Calculated properties

According to DD-r2SCANH+SOC, HPbSeCl (space group C2/m) (biaxially strained by -1.5% in the (001) plane) has a theoretical energy band gap of 2.73 eV.

At the HSE06 hybrid DFT level, AlSn3Cu2 (space group Fmm2) shows a theoretical energy band gap of 0.00 eV.

According to PBE0-1/3, In4GaP2Sb3 (space group R3m) (+0.8% biaxial strain in the (0001) plane) has a theoretical energy band gap of 1.04 eV.

At the GGA-PBEsol level, the cesium rubidium lithium selenide CsRbLi2Se2 (space group P4mm) shows a theoretical energy band gap of 2.36 eV.